m-hafnia, point defect Er_Hf, charge -1 / PBEsol / distance from Er to O (the 5th nearest O): 2.27 Å / stretching force constant between Er and O (the 5th nearest O): 3.1 eV/Å² / distance from Er to O (the 6th nearest O): 2.29 Å / stretching force constant between Er and O (the 6th nearest O): 1.9 eV/Å² / distance from Er to O (the 7th nearest O): 2.30 Å / stretching force constant between Er and O (the 7th nearest O): 2.2 eV/Å²